First-principles data

monoclinic SrNd2Os3Si9 (Cm), (30-1) surface | r2SCAN | surface energy per unit area: 1.44 J/m²